PBEsol ΔSCF on HSE06 geometries predicts that an O atom (bonded to 2 Si at 1.61 Å with an angle of 128°; 2.3 Å from the defect's centre; 0.1 Å into the amorphous SiO2 from the interface) at a regular Si-Si bond with added Cl (charge 0; spin moment 1 μB; 1.0 Å into the Si from the interface) in a stack of atomistic model 2 of SiO2 on the (001) surface of silicon (remark: atoms' shifts narrowly missed their lab check; one small model of the interface; the named bond stays whole, and another breaks) has an initial-state part of the O 1s shift (relative to the same atom without the defect) of 0.10 eV and a final-state (screening) part of the O 1s shift (relative to the same atom without the defect) of 0.06 eV.
PBEsol ΔSCF on HSE06 geometries predicts that an O atom (bonded to 4 Ga at 1.97 to 2.19 Å; 0.2 Å from the defect's centre; 1.4 Å into the GaN from the interface at the Ga face (0001) of GaN) at an N vacancy (charge 0; spin moment 1 μB; 1.3 Å into the GaN from the interface at the Ga face (0001) of GaN) in a stack of SiO2 on the polar faces of GaN (remark: atoms' shifts narrowly missed their lab check; one small model of the interface; atoms move off their sites; includes this model's interface dipole) has an initial-state part of the O 1s shift (relative to the mean line inside the amorphous SiO2 without the defect) of 1.87 eV and a final-state (screening) part of the O 1s shift (relative to the mean line inside the amorphous SiO2 without the defect) of -2.10 eV.
r²SCAN ΔSCF on r²SCAN+rVV10 geometries predicts that a surface O atom (bonded to 3 La, and to Al of the adsorbate; 0.4 Å below the adsorbate-free surface's top heavy atom) beside the adsorbed product of the step O-H* + O-AlMe2* → (O)2AlMe* + CH4 (earlier: AlMe3 monomer binds at O-H and loses Me as CH4) on hydroxylated hexagonal La2O3(0001), with 10.0 OH per nm² (coverage 0.83 per nm²) (remark: its lab check passed, but had no case like this; one of several forms of this termination; the surface is metastable, as it has a lower form; the substrate's O line converged slowly; the product may have lower forms) has an initial-state part of the O 1s shift (relative to the substrate's own line) of 0.03 eV.
PBEsol ΔSCF on HSE06 geometries predicts that an O atom (bonded to 1 Al at 1.82 Å and 2 Zr at 2.09 to 2.11 Å; 0.2 Å from the defect's centre; at the interface) at an O vacancy (charge +1; spin moment 1 μB; 0.1 Å into the amorphous Al2O3 from the interface) in a stack of non-crystalline ZrO2 layer over a non-crystalline Al2O3 underlayer (remark: atoms' shifts narrowly missed their lab check; one small model of the interface; atoms move off their sites; the defect has rebonded away from its first site) has an initial-state part of the O 1s shift (relative to the mean line inside the amorphous ZrO2 without the defect) of 0.43 eV and a final-state (screening) part of the O 1s shift (relative to the mean line inside the amorphous ZrO2 without the defect) of 0.28 eV.
r²SCAN ΔSCF on r²SCAN+rVV10 geometries gives an O atom (bonded to O, and to 2 Zr of the surface) of intact adsorbed O3 on bare (-111) surface of monoclinic ZrO2 (coverage 0.75 × 10¹⁴ cm⁻²) (remark: not checked against measurements) an initial-state part of the O 1s shift (relative to O bonded to O in gaseous O3) of -1.88 eV.
r²SCAN ΔSCF on r²SCAN+rVV10 geometries predicts that an O atom (in C9H17N2O3Zr; bonded to 2 O) of the adsorbed product of the step O-Zr(C5H5)(NMe2)2* + O3 → O-Zr(NMe2)2(C5H5O3)* (earlier: ZrCp(NMe2)3 binds at O-H and loses NMe2 as HNMe2) on α-cristobalite SiO2(101) with 4.9 single silanols per nm² (coverage 0.61 per nm²) (remark: its lab check passed, but had no case like this; the product may have lower forms) has an initial-state part of the O 1s shift (relative to the substrate's own line) of 3.38 eV.
r²SCAN ΔSCF gives In on Sn's site next to In on Sn's site in α-SnO in P4/nmm (charge 0, atom: O with 3 Sn at 2.18 to 2.20 Å and 1 In at 2.30 Å, 2.3 Å from the defect) (remark: such values missed their lab check) an initial-state part of the O 1s shift (relative to the perfect crystal) of -0.12 eV.
PBEsol ΔSCF on HSE06 geometries predicts that an O atom (bonded to 2 Si at 1.61 to 1.66 Å with an angle of 145°; 3.4 Å from the defect's centre; 0.5 Å into the amorphous SiO2 from the interface) at a Si dangling bond (backed by two Si and one Ge) (charge 0; spin moment 1 μB; 1.0 Å into the Si0.75Ge0.25 from the interface) in a stack of nitrided SiO2 on Si0.75Ge0.25(110) biaxially strained to Si (remark: atoms' shifts narrowly missed their lab check; one small model of the interface) has an initial-state part of the O 1s shift (relative to the same atom without the defect) of 0.01 eV and a final-state (screening) part of the O 1s shift (relative to the same atom without the defect) of -0.03 eV.
r²SCAN ΔSCF on r²SCAN+rVV10 geometries gives an O atom (in C8H10O2Ru; bonded to C, and to 2 W of the surface) of the adsorbed product of the step Ru(dmbd)(CO)3 → Ru(dmbd)(CO)2* + CO* (dmbd = 2,3-dimethylbutadiene) on bare W(110) surface (coverage 0.88 × 10¹⁴ cm⁻²) (remark: not checked against measurements; the product may have lower forms) an initial-state part of the O 1s shift (relative to O bonded to C in gaseous Ru(dmbd)(CO)3, after adding the adsorbate-free surface's work function) of 0.03 eV.
r²SCAN ΔSCF on r²SCAN+rVV10 geometries predicts that an O atom (bonded to Ru; one of 2 alike) of intact adsorbed RuO4 on chlorinated rutile TiO2(110), with 2.6 terminal Cl and 2.6 bridging Cl per nm² (coverage 0.87 × 10¹⁴ cm⁻²) (remark: not checked against measurements) has an initial-state part of the O 1s shift (relative to O bonded to Ru in gaseous RuO4) of 1.33 eV.
r²SCAN ΔSCF on r²SCAN+rVV10 geometries gives an O atom (bonded to H and O; accepting an H bond from N, donating an H bond to O) of intact adsorbed H2O2 on aminated monoclinic HfO2(001), with 3.8 bridging NH2 and 3.8 bridging OH per nm² (coverage 0.95 per nm²) (remark: its lab check passed, but had no case like this; the surface is metastable, as it has a lower form) an initial-state part of the O 1s shift (relative to the substrate's own line) of 2.28 eV.
r²SCAN ΔSCF on r²SCAN+rVV10 geometries gives an O atom (bonded to C; O-C 1.14 Å; one of 3 alike) of intact adsorbed dicobalt hexacarbonyl tert-butylacetylene on bare NiSi(010), in the setting Pnma, whose b is the shortest axis (coverage 0.44 per nm²) (remark: not checked against measurements; the thin slab distorts; the surface is metastable, as it has a lower form; partly dissociated, with a bond stretched by over 18%; a bond of the surface opens) an initial-state part of the O 1s shift (relative to O bonded to C in gaseous CCTBA, after adding the adsorbate-free surface's work function) of -0.18 eV.